LDA predicts that PbZnBiBr in P-6m2 (remark: doubtful: it includes the strain energy of another functional's geometry) has an energy of formation of -0.25 eV per atom. MACE-MPA-0 (machine-learned potential) gives BeAu4Se6 in R-3m an energy of formation of -0.04 eV per atom. GGA-PBEsol gives Ir2GeSi in P2_1/m an energy of formation of -0.53 eV per atom. WC gives SbCrN in P4/nmm (remark: doubtful: it includes the strain energy of another functional's geometry) an energy of formation of 0.35 eV per atom. GGA-PBEsol gives VMoN2 in P-3m1 an energy of formation of -0.95 eV per atom. GGA-PBE gives TaNbN2 in P-6 (remark: doubtful: it includes the strain energy of another functional's geometry) an energy of formation of -1.16 eV per atom. GGA-PBE predicts that Zn3SSe2 in Imm2 has an energy of formation of -0.73 eV per atom. GGA-PBEsol predicts that Pt2Co2SiPd3 in Pm has an energy of formation of -0.15 eV per atom. LDA gives ZrSSe in P3m1 (remark: doubtful: it includes the strain energy of another functional's geometry) an energy of formation of -1.51 eV per atom. rev-vdW-DF2 gives a two-dimensional crystal of SnAs2Se4 an energy of formation of -0.16 eV per atom. SevenNet-l3i5 (machine-learned potential) gives In3Na5O4 in Pm an energy of formation of -1.03 eV per atom. SevenNet-l3i5 (machine-learned potential) predicts that Pb2ZrSnO6 in Cm has an energy of formation of -1.91 eV per atom.